Crystal & Symmetry & Method & C$_{abs}$/V of a small sphere in water (400–700 nm) [μm²/μm³] & C$_{abs}$/V of a small sphere in water (700–1350 nm) [μm²/μm³] \\
\hline
Y8AsP4S3 & R-3m & r²SCAN & 8.5 & 24 \\